formula, system, method, remark, TS energy vs. gas-phase reactant [eV]
the reaction NH3* → NH2* + H* on Ru(10-15) precovered with 8.9 O per nm², 1.35 nm² cell, RPBE//rev-vdW-DF2, "the barrier may be too high, as the path starts above the reactants' lowest state; the layer rearranges into a higher form than its reference, and a lower one may exist; the search may have missed a lower arrangement of the layer; any barrier to entering the layer is left out", 0.56